First-principles data

CaIn [Pm-3m], r2SCAN structure | LAK (remark: the lattice has imaginary phonons at 295 K in one or more functionals) | ballistic-limit conductance per cross-sectional area, current crossing the (001) plane: 0.490 ×10¹⁵ S/m² | ballistic-limit conductance per cross-sectional area, current crossing the (110) plane: 0.599 ×10¹⁵ S/m² | ballistic-limit conductance per cross-sectional area, current crossing the (111) plane: 0.658 ×10¹⁵ S/m²
L12 Al3Sc [Pm-3m], geometry optimized at the r²SCAN level | HSE06 | ballistic-limit conductance per cross-sectional area, current crossing the (001) plane: 0.577 ×10¹⁵ S/m² | ballistic-limit conductance per cross-sectional area, current crossing the (110) plane: 0.565 ×10¹⁵ S/m² | ballistic-limit conductance per cross-sectional area, current crossing the (111) plane: 0.540 ×10¹⁵ S/m²